Relaxed structures from a DFT study of the gas-phase reaction MoO2Br2 + Si(OH)3(Si(OH)3) → MoO2(Si(OH)3)Br + SiBr(OH)3; second reactant: a molecular model of an oxygen vacancy, surface modeled: silica

They can include metastable forms and fragments. Learned potentials proposed many of the starting structures.

A free molecule (1 Br, 3 H, 1 Mo, 5 O and 1 Si atoms, singlet), relaxed in ωB97X-D3(BJ):
11
pbc="F F F"
Mo 1.684 0.337 -0.618
Br 1.657 1.562 -2.671
O -0.585 -0.748 1.735
H 0.02 -0.331 2.358
Si -0.671 -0.119 0.226
O -1.511 -1.179 -0.693
H -1.374 -2.116 -0.52
O -1.392 1.341 0.108
H -2.349 1.381 0.006
O 2.25 -1.231 -0.678
O 2.27 1.102 0.746

The products' complex (2 Br, 6 H, 1 Mo, 8 O and 2 Si atoms, singlet), relaxed in ωB97X-D3(BJ):
19
pbc="F F F"
Mo 1.148 -0.219 -1.259
Br 2.521 1.851 -1.585
Br -1.49 1.944 2.215
O 2.2 -1.453 -0.851
O 0.454 -0.629 -2.727
O -0.848 -3.058 -0.566
H -0.644 -3.24 -1.49
Si -0.667 -1.514 -0.057
O -0.355 -1.618 1.575
H 0.004 -2.463 1.872
O -2.059 -0.621 -0.192
H -2.813 -0.843 0.366
Si 0.101 1.926 0.726
O 0.81 3.364 0.742
H 1.535 3.466 0.106
O 1.138 0.663 1.015
H 0.807 -0.053 1.593
O -0.496 1.489 -0.761
H -1.348 1.006 -0.722

The reactants' complex (2 Br, 6 H, 1 Mo, 8 O and 2 Si atoms, singlet), relaxed in ωB97X-D3(BJ):
19
pbc="F F F"
Mo 2.168 -0.348 -0.946
Br 0.368 0.628 -2.429
Br 2.948 -1.239 1.242
O 3.328 0.808 -1.2
O 2.62 -1.603 -1.928
O -1.878 -1.74 1.279
H -2.629 -2.314 1.099
Si -1.241 -0.905 0.028
O -2.247 -1.106 -1.237
H -1.928 -0.802 -2.095
O 0.272 -1.595 -0.281
H 0.535 -2.299 0.328
Si -0.616 1.235 0.673
O -0.937 1.495 2.253
H -1.261 2.364 2.509
O -1.186 2.525 -0.143
H -0.931 2.596 -1.071
O 1.067 1.127 0.541
H 1.549 1.172 1.379

The products' complex (2 Br, 6 H, 1 Mo, 8 O and 2 Si atoms, singlet), relaxed in ωB97X-D3(BJ):
19
pbc="F F F"
Mo 1.437 0.252 -0.969
Br 1.543 2.743 -0.836
Br -1.933 3.25 0.558
O 2.657 -0.518 -0.131
O 1.657 -0.027 -2.612
O 0.635 2.514 2.285
H 1.246 2.984 1.699
Si -0.633 1.812 1.58
O -1.492 0.966 2.667
H -2.063 1.441 3.278
O -0.182 0.61 0.507
H -0.692 -0.239 0.632
Si -0.05 -1.804 -1.167
O -1.001 -1.804 0.203
H -1.832 -2.293 0.201
O -1.127 -1.77 -2.397
H -0.768 -1.834 -3.289
O 0.865 -3.152 -1.313
H 1.733 -3.13 -0.896

An intermediate (2 Br, 6 H, 1 Mo, 8 O and 2 Si atoms, singlet), relaxed in ωB97X-D3(BJ):
19
pbc="F F F"
Mo -0.711 1.549 1.554
Br -2.791 2.384 0.585
Br -1.414 -2.714 -1
O 0.347 2.828 1.422
O -1.109 1.503 3.157
O -0.14 1.342 -0.908
H 0.037 2.204 -1.306
Si 0.734 -0.009 -1.366
O 0.466 -0.494 -2.899
H -0.238 -1.149 -3.001
O 2.311 0.437 -1.244
H 2.933 0.042 -1.863
Si -0.073 -1.274 0.367
O 0.69 0.044 1.484
H 1.627 0.25 1.381
O -1.461 -0.471 0.963
H -2.297 -0.663 0.521
O 0.663 -2.46 1.215
H 0.424 -3.35 0.936
